GaBNSb (Cm) by HISS → DOS near E<sub>F</sub> (about ±0.4 eV) 0.060 states/eV per atom
KNa2TlCl4 (P2/m) by HSE06 → a-axis lattice constant 7.342 Å, unit-cell edge length b 4.234 Å, c 7.521 Å, density 3.238 g cm⁻³, ⟨d<sub>NN</sub>⟩ 2.952 Å, β angle of the conventional unit cell 108.9 °